DFT results

When Ag2CO3 (P21/m) is calculated with r²SCAN, the band gap pressure coefficient is 13.6 meV/GPa, the computed band gap volume deformation potential is -0.63 eV, the computed dE_g^dir/d ln V is -0.59 eV and the inverse volume compressibility is 46.2 GPa.

When Zr2Al3 (P4/m) is calculated with r²SCAN, the atomic volume is 18.6 Å^3/atom.